HSE06 hybrid DFT run on Ni3RuY4 in P4/mmm, neutral Y vacancy defect (Vac_{Y}) (next to 4 Ni and 4 Ru), 32-atom cell, from the pure elements (remark: doubtful: it includes the strain energy of another functional's geometry) finished: energy of formation = 4.04 eV
r2SCAN+rVV10 run on NiRu2Y3 in P4/mmm, neutral antisite Ru on the Y sublattice (Ru_{Y}) (8-fold site), 24-atom cell, from the pure elements (remark: doubtful: a label or description may not fit the structure that was computed) finished: energy of formation = 2.18 eV
SevenNet-0 (machine-learned potential) run on AuBr3Rb4 in Cmmm, neutral O interstitial defect (O_{i}), 32-atom cell, from the pure elements finished: energy of formation = -0.69 eV
MS1 run on Al3GaIn2Sb6 in Pmm2, neutral antisite Sb on the Al sublattice (Sb_{Al}) (site 1 of 2), 48-atom cell, from the pure elements (remark: doubtful: it includes the strain energy of another functional's geometry) finished: energy of formation = 1.85 eV
r2SCAN+D3(BJ) run on 2H-Se2V, neutral Se self-interstitial (Se_{i}), 24-atom cell, V-rich finished: energy of formation = 4.27 eV
vdW-DF2 run on Fr2AsP2 in Fmmm, neutral P-on-As antisite, 30-atom cell, from the pure elements (remark: doubtful: it includes the strain energy of another functional's geometry) finished: energy of formation = -0.25 eV
HSE06 hybrid DFT run on BiBr6InTl2 in R3, neutral H interstitial defect (H_{i}), 30-atom cell, from the pure elements (remark: doubtful: it includes the strain energy of another functional's geometry) finished: energy of formation = 1.41 eV
HSE06 hybrid DFT run on AuBiCs2 in Cmcm, neutral antisite Bi on the Au sublattice (Bi_{Au}), 32-atom cell, from the pure elements (remark: doubtful: it includes the strain energy of another functional's geometry) finished: energy of formation = 0.94 eV
r2SCAN meta-GGA run on antiperovskite HNa3Te, neutral H vacancy defect (Vac_{H}), 40-atom cell, from the pure elements finished: energy of formation = 1.27 eV
MACE-MPA-0 (machine-learned potential) run on Al4CN2O in I-42m, neutral C-on-N antisite, 40-atom cell, from the pure elements finished: energy of formation = 3.07 eV
DFT-LDA run on KH3Cu2P2O8F2 in C2/m, neutral H vacancy (1-fold site), 36-atom cell, from the pure elements (remark: doubtful: it includes the strain energy of another functional's geometry) finished: energy of formation = 1.84 eV
DFT (PBEsol) run on AuMnPd14 in P4/mmm, neutral Pd vacancy defect (Vac_{Pd}) (site 2 of 5), 32-atom cell, from the pure elements finished: energy of formation = 1.26 eV